Simulation summary

Formula; Symmetry; Method; Mean bond length between the Cd site and its 4 nearest neighbours [Å]
Cd4 Mg2 S1 Se4 Te1; Cm, #8; GGA-PBEsol; 2.650
Ca3 Cd2 Ge4; C2/m, #12; r²SCAN; 2.784